Computed values

The reaction AsH3(g) → AsH2* + H* (dissociative adsorption) at the two atoms of one dimer (bare As and bare As) on pristine GaAs(001) c(4×4)β (dimer at the centre of its block, simulation cell of 1.28 nm²) was studied in r2SCAN+rVV10 (remark: other bonds change too), where its new As-As bond length in the product equals 2.54 Å and its d(H-As) of the new bond, product equals 1.51 Å.